DFT results

InGa6P5As2 in R3m, -0.75% uniaxial strain along [11-20]
functional: HSE06
average volume per atom: 21.7 Å3/atom

GeSi3 in #156, +1.2% (0001) biaxial strain
functional: mBEEF
average volume per atom: 20.9 Å3/atom

HLuS in #187
functional: PET-OMat-S (machine-learned potential)
average volume per atom: 14.1 Å3/atom

As4Ga2MgSi in #121
functional: r2SCAN
average volume per atom: 23.1 Å3/atom